We ran r2SCAN with semicore states on an O atom (bonded to 2 In and 2 Zn at 1.93 to 2.26 Å) in amorphous InGaZnO4 (cooled at 270 K/ps) (defect-free, quenched sample 8) (remark: such values missed their lab check; a learned potential made the glass) and found that its C_Q(¹⁷O) is -1.52 MHz.